First-principles data

compound & symmetry & method & bulk modulus B [GPa] \\
\hline
Pb$_3$Hg & P4/mmm & r2SCAN & 43 \\
Al$_3$PtCa & I4mm & r2SCAN & 86 \\
Ca4TeS3 & I4/mmm & r2SCAN & 54 \\
CuY$_2$Sb$_4$ & P$\bar{4}$m2 & r2SCAN+rVV10 & 75 \\
PtLa$_3$Si$_3$ & Imm2 & r2SCAN & 75 \\
BiCuSr & P6$_3$/mmc & r2SCAN+rVV10 & 49 \\
Ir$_6$Ti$_2$B & Fm$\bar{3}$m & r2SCAN & 309 \\
K2MnO3 & Cmcm & r2SCAN & 63 \\
ordered W$_{0.5}$Mo$_{0.5}$ & Cmmm & r2SCAN & 297 \\
MoZr$_2$Si$_2$ & P4/mbm & r2SCAN & 172 \\
GaSr$_3$Na$_3$As$_4$ & P6$_3$mc & r2SCAN & 36 \\
Th3Ni4Si4 & Immm & r2SCAN & 140 \\
MgCs$_2$Br$_4$ & Pnma & r2SCAN+rVV10 & 13 \\
RbGaTe2 & I4/mcm & r2SCAN+rVV10 & 22 \\
Ir$_2$LaB$_2$C & I4/mmm & r2SCAN & 227 \\
orthorhombic copper cadmium germanium selenide & - & r2SCAN+rVV10 & 66 \\
arsenopyrite-type FeAsSe & - & r2SCAN & 136 \\
AgAsS & Pnma & r2SCAN & 53 \\
SrPd5 & P6/mmm & LDA & 146 \\
Sc$_5$Ge$_2$Sb$_2$ & Cmce & r2SCAN+rVV10 & 80 \\
Pb5ZrTi4O15 & Cmm2 & r2SCAN+U & 84 \\
Al$_2$InAu$_6$ & C2/c & r2SCAN+rVV10 & 115 \\
Ga$_3$Zr & I4/mmm & r2SCAN & 109 \\
InNb$_2$B & P6$_3$/mmc & r2SCAN & 153 \\
hexagonal Sb2Te & P-3m1 & r2SCAN+D4 & 33 \\
Au$_2$BaAs$_4$ & Fddd & r2SCAN+rVV10 & 45 \\
Hf2CBi & P63/mmc & r2SCAN & 136 \\
Ir$_2$NiLa$_3$ & Pnma & PBEsol & 77 \\
TmP & Fm-3m & r2SCAN & 96 \\
SnCu$_5$Sc$_{12}$ & Immm & r2SCAN & 75 \\
Ru$_2$Mo & Cmcm & r2SCAN & 310 \\
SnPr$_3$ & Pm$\bar{3}$m & r2SCAN & 47 \\